Simulation summary

Na2YCuSe3 (P21/m) was studied in HSE06, where its formation energy equals -1.40 eV/atom.